First-principles data

[rev-vdW-DF2] elementary step CHOH* + * → CH* + OH* on Rh(211) (remark: this method missed its lab check): energy barrier for the surface reaction from the adsorbed initial state = 0.98 eV
[RPBE//rev-vdW-DF2] bond scission in CCCC* to give CCC* and a carbon adatom on the Al-terminated (110) facet of γ-TiAl (remark: the surface itself rearranges): energy barrier for the surface reaction from the adsorbed initial state = 1.01 eV
[optB88-vdW//rev-vdW-DF2] H transfer to the surface, AlH3(N(CH3)3)* → AlH2(N(CH3)3)* + H*, on Ru(0001) (remark: the same calculation in rev-vdW-DF2 missed its lab check; it probably has a faster way to split): energy barrier for the surface reaction from the adsorbed initial state = 0.12 eV, energy of the activated complex relative to the reactant in the gas phase = -3.84 eV
[r²SCAN+rVV10//rev-vdW-DF2] surface step SiH2OC(CH3)(CHC(CH3)(O))* → SiHOC(CH3)(CHC(CH3)(O))* + H* on the Co/Si-terminated CoSi2(110) surface (remark: the same calculation in rev-vdW-DF2 missed its lab check): energy barrier for the surface reaction from the adsorbed initial state = 0.14 eV